First-principles data

monoclinic Al2GaBN4 in Pm, #6
functional: optPBE-vdW
mean electron effective mass: 0.43 electron masses

trigonal Be5CaP4 in P-3m1, #164
functional: r2SCAN
mean electron effective mass: 0.50 electron masses

rhombohedral Ir4SbAs3Se4 in R3, #146
functional: N12
remark: doubtful
mean electron effective mass: 0.40 electron masses

CaTlO6Br in P312
functional: r2SCAN+D3(BJ)-ATM
mean electron effective mass: 0.47 electron masses

rhombohedral Sr2KO6I in R-3, #148
functional: vdW-DF3-opt2
mean electron effective mass: 0.57 electron masses

PbCd3Te4 in Cm
functional: PBEsol
mean electron effective mass: 0.20 electron masses

tetragonal PdSr2H4 in I4/mmm, #139
functional: LAK
mean electron effective mass: 0.46 electron masses

tetragonal Ag2Ba2SeTeF2 in P4mm, #99
functional: r2SCAN+D3(BJ)-ATM
mean electron effective mass: 0.32 electron masses

cubic PbRhTiLi in F-43m, #216
functional: rSCAN
remark: doubtful
mean electron effective mass: 7.09 electron masses

rhombohedral Al7As5Sb2 in R3m, #160
functional: LDA
mean electron effective mass: 0.11 electron masses

CaPb2Br6 in R-3m
functional: optB88-vdW
mean electron effective mass: 0.43 electron masses

tetragonal ScGaAg2S4 in I-4, #82
functional: r2SCAN
mean electron effective mass: 0.93 electron masses